{"compound": "In3VO6", "space_group": "Ia-3", "system": "temperature: 300, grain: 20", "method": "Boltzmann equation in r2SCAN+U", "remark": "without scattering by spins", "r2SCAN+U BTE lattice thermal conductivity κ_lat at 300 K, averaged over x, y and z [W/m-K]": 2.07, "lattice thermal conductivity along the least conductive direction at 300 K (BTE, r2SCAN+U) [W/m-K]": 2.07, "ratio of κph along the most conductive direction to that along the least conductive (300 K, Boltzmann equation, r²SCAN+U)": 1.00, "orientationally averaged lattice contribution to the thermal conductivity for a crystallite size of 20 nm at 300 K (DFT+U, r2SCAN functional) [W/m-K]": 1.68}
{"compound": "Ca7Sn3N2", "space_group": "Cmmm", "method": "r2SCAN meta-GGA", "ρ [g/cc]": 3.83, "energy relative to competing phases [meV per atom]": -39, "cohesive energy Ec [eV atom⁻¹]": 3.78, "electronic density of states at the Fermi level N(EF) [per eV per atom]": 0.08}
{"compound": "Hg2P3Cl", "space_group": "C2/c", "system": "gap: own, wavelength: 1550, thickness: 500", "method": "r2SCAN with independent particles and r2SCAN+rVV10's gap, at 1550 nm", "refractive index n at 1550 nm (below the direct band gap)": 3.31, "Δn at 1550 nm (for hν < direct Eg)": 0.177}
{"compound": "AgCuCdSnSe4", "space_group": "I-4", "method": "r2SCAN meta-GGA", "E_form [eV atom⁻¹]": -0.4}
{"compound": "antiperovskite Sc3InN", "space_group": "Pm-3m", "method": "r2SCAN meta-GGA", "lowest principal value of ρe-ph at 300 K from r2SCAN with any correction for spin-orbit interaction [μΩ cm]": 21.46}
{"compound": "TiNi6Zn", "space_group": "P4/mmm", "method": "r2SCAN meta-GGA", "ρ [g/cc]": 8.64, "energy relative to competing phases [meV per atom]": 5, "cohesive energy Ec [eV atom⁻¹]": 4.53, "electronic density of states at the Fermi level N(EF) [per eV per atom]": 0.68}
{"compound": "Sr4In2N", "space_group": "I4_1/amd", "method": "r2SCAN meta-GGA", "current spin polarisation (positive for majority spin) [%]": 0.00, "smallest principal value of the plasma frequency tensor [eV]": 1.07, "max. eigenvalue of the ωp tensor [eV]": 2.39, "electron mean free path–resistivity product λρ_0 [10⁻¹⁶ Ω m²]": 41.3, "product of bulk resistivity and mean free path along the most favourable axis [10⁻¹⁶ Ω m²]": 29.9, "resistivity times electron mean free path along the axis where the product is largest [10⁻¹⁶ Ω m²]": 169.1}
{"compound": "MgO2", "space_group": "Pa-3", "method": "r2SCAN meta-GGA", "r2SCAN Boltzmann-transport lattice thermal conductivity κl along the best-conducting direction at 300 K [W/m-K]": 39.42, "r2SCAN gain in phonon thermal conductivity at 300 K with all elements monoisotopic [%]": 6.5}
{"compound": "HfZr3O8", "space_group": "I-42m", "method": "r2SCAN meta-GGA", "V/N [Å^3/atom]": 11}
{"compound": "Ba2ZnGe2O7", "space_group": "P-42_1m", "system": "gap: HSE06, wavelength: 589, thickness: 500", "method": "r2SCAN with independent particles and HSE06's gap, at 589 nm", "refractive index n at 589 nm (below the direct band gap)": 1.76, "Δn at 589 nm (for hν < direct Eg)": 0.029}
{"compound": "rhenium ditelluride", "space_group": "P-1", "method": "r2SCAN+rVV10", "ρ [g/cc]": 9.40, "energy relative to competing phases [meV per atom]": 60, "cohesive energy Ec [eV atom⁻¹]": 4.44, "observed": "ReTe2 (orthorhombic, Pbca): density 9.712 g/cm³ (X-ray density)"}
{"compound": "BaIn2I6", "space_group": "R3", "system": "wavelength: 400, thickness: 2000, diameter: 80, bias: 5, gap: HSE06, bands: semilocal", "method": "AMSET (on r2SCAN's bands)", "electron drift mobility in the photodiode [cm² V⁻¹ s⁻¹]": 1.8, "photodiode hole mobility μh [cm² V⁻¹ s⁻¹]": 0.9}